Relaxed structures from a DFT study of an adlayer of atomic N on Al/Cu-terminated η2-CuAl(001) (axes b < c < a)

They can include metastable forms and reference structures, such as a clean host or a free molecule. Learned potentials proposed many of the starting structures, and made any amorphous part.

A slab (Al60Cu55N15), relaxed in rev-vdW-DF2 with the first 80 atoms held:
130
Lattice="11.861 0 0 -5.7262 10.3872 0 0 0 25" pbc="T T F"
Al 3.222 1.439 6
Cu 5.719 1.651 6.026
Al -0.295 3.516 6
Cu 2.202 3.728 6.026
Al 8.048 5.594 6
Cu -1.315 5.806 6.026
Al 4.531 7.671 6
Cu 7.028 7.883 6.026
Al 1.013 9.749 6
Cu 3.511 9.961 6.026
Al 8.217 1.863 6.053
Al 4.699 3.94 6.053
Al 1.182 6.018 6.053
Al -2.335 8.095 6.053
Al 6.008 10.173 6.053
Cu 1.074 1.818 7.314
Cu 9.417 3.895 7.314
Cu 5.9 5.973 7.314
Cu 2.382 8.05 7.314
Cu -1.135 10.128 7.314
Cu 10.333 1.429 7.399
Cu 6.815 3.507 7.399
Cu 3.298 5.584 7.399
Cu -0.219 7.662 7.399
Cu -3.737 9.739 7.399
Al 5.745 1.694 8.638
Al 2.228 3.772 8.638
Al -1.29 5.849 8.638
Al 7.054 7.926 8.638
Al 3.536 10.004 8.638
Al 2.954 0.985 8.86
Al -0.563 3.063 8.86
Al 7.78 5.14 8.86
Al 4.263 7.217 8.86
Al 0.745 9.295 8.86
Al 0.163 0.276 9.083
Al 8.507 2.353 9.083
Al 4.989 4.431 9.083
Al 1.472 6.508 9.083
Al -2.046 8.586 9.083
Cu 7.436 0.541 10.321
Cu 3.919 2.618 10.321
Cu 0.401 4.696 10.321
Cu -3.116 6.773 10.321
Cu 5.227 8.851 10.321
Cu 4.834 0.152 10.406
Cu 1.317 2.229 10.406
Cu -2.201 4.307 10.406
Cu 6.143 6.384 10.406
Cu 2.625 8.462 10.406
Al 9.552 0.107 11.668
Cu 0.189 0.319 11.694
Al 2.686 0.531 11.72
Al 6.035 2.185 11.668
Cu 8.532 2.397 11.694
Al -0.832 2.608 11.72
Al 2.517 4.262 11.668
Cu 5.015 4.474 11.694
Al 7.512 4.686 11.72
Al -1 6.34 11.668
Cu 1.497 6.551 11.694
Al 3.995 6.763 11.72
Al -4.518 8.417 11.668
Cu -2.02 8.629 11.694
Al 0.477 8.841 11.72
Cu 7.404 0.486 12.982
Cu 3.886 2.564 12.982
Cu 0.369 4.641 12.982
Cu -3.148 6.718 12.982
Cu 5.195 8.796 12.982
Cu 4.802 0.097 13.067
Cu 1.284 2.175 13.067
Cu -2.233 4.252 13.067
Cu 6.111 6.33 13.067
Cu 2.593 8.407 13.067
Al 0.214 0.362 14.305
Al 8.557 2.44 14.305
Al 5.04 4.517 14.305
Al 1.523 6.595 14.305
Al -1.995 8.672 14.305
Al 5.717 1.635 14.626
Al 2.166 3.778 14.601
Al -1.289 5.869 14.572
Al 7.085 7.905 14.585
Al 3.539 9.984 14.599
Al 2.949 1.003 14.7
Al -0.571 3.1 14.714
Al 7.805 5.155 14.747
Al 4.276 7.23 14.695
Al 0.776 9.328 14.711
Cu 4.032 2.943 15.947
Cu 6.679 3.355 15.933
Cu 3.186 5.491 15.95
Cu 7.639 0.841 16.03
Cu 10.307 1.293 15.958
Cu 0.521 5.016 16.039
Cu -0.262 7.563 15.953
Cu 5.437 9.11 15.987
Cu -3.77 9.592 15.957
Cu -2.911 7.047 16.065
Cu 7.703 5.189 17.344
N 10.666 1.186 17.888
N -0.002 7.934 17.867
Al 0.535 0.519 17.981
N 7.911 0.799 18.018
Al 5.469 1.839 17.972
N 3.901 2.978 17.985
Cu -0.556 3.067 18.039
N 6.564 3.377 18.022
Al 2.138 3.894 18.017
Al 5.045 4.667 18.021
N 3.205 5.617 17.969
Al 1.618 6.873 18.017
Cu 4.382 7.308 17.989
Al 7.184 7.853 18.045
Al -1.755 8.85 18.02
N 5.485 8.925 17.981
Cu 0.983 9.599 18.015
N -3.668 9.737 17.963
Cu 3.013 1.168 18.075
Al 8.298 2.643 18.097
N 9.515 4.003 18.103
N 0.396 5.058 18.054
Al -1.489 5.641 18.067
N 6.086 6.259 18.066
N -2.725 7.159 18.121
Al 3.741 10.01 18.055
N 4.857 0.127 18.174
N 1.26 2.25 18.172
N 2.709 8.419 18.191
